Task: estimate the r2SCAN, with faces that a learned potential relaxed and DFT didn't result for the praseodymium nickel phosphide PrNi2P2 (I4/mmm, #139).
Answer: E_f (5 nm NP, from slabs relaxed by MLIP, not DFT) -0.865 eV/atom